MACE-MPA-0 (machine-learned potential) gives Ti2Co3NiAl6 (I4mm) a transverse wave speed cT in a polycrystalline solid of 4.113 km/s and an elastic Debye temperature θD of 577.4 K.